Simulation summary

Task: estimate the revTPSS result for a cadmium-for-bismuth substitution (Cd_Bi) in C15 Bi₂Rb (25% Cd doping) (remark: doubtful).
Answer: N(E) within ~0.4 eV of EF 0.492 states/eV per atom

Q: What does DFT-PBE give for the (112̄0) surface of Al₂GaIn₂P₅ (R3m, #160) (t_film = 4.0 Å) (remark: doubtful: it includes the strain energy of another functional's geometry)?
A: The surface energy γ is 0.6 J/m^2.